First-principles data

Hf3N2Ti (space group No. 9) by PET-OMat-S (machine-learned potential) → lowest optical phonon frequency at Γ (imaginary shown as negative) 63.80 cm⁻¹
Ge3Sn (space group P3m1) by GFN1-xTB (tight binding) → lowest optical phonon frequency at Γ (imaginary shown as negative) 28.63 cm⁻¹
t-tellurium, (0001) biaxial strain, ε∥ = +1%, ε⊥ = 0 by PBEsol → lowest optical phonon frequency at Γ (imaginary shown as negative) 81.84 cm⁻¹
Sc2Te3 (scandium sesquitelluride), nanosheet, uniaxial ε = -1% along the shortest lattice translation by PET-MAD-S 1.6 (machine-learned potential) → lowest optical phonon frequency at Γ (imaginary shown as negative) 46.89 cm⁻¹
AsBiGa3P (space group No. 44) by LDA → lowest optical phonon frequency at Γ (imaginary shown as negative) 48.31 cm⁻¹
HfO2 (hafnium(IV) oxide) (space group No. 205) by PET-OMat-S (machine-learned potential) → lowest optical phonon frequency at Γ (imaginary shown as negative) -110.8 cm⁻¹
cubic lanthanum aluminium oxide, +1.5% [111] uniaxial strain by PBEsol → lowest optical phonon frequency at Γ (imaginary shown as negative) 129.9 cm⁻¹
YPtBi (space group F-43m), -2% uniaxial strain along [111] by PBE → lowest optical phonon frequency at Γ (imaginary shown as negative) 107.4 cm⁻¹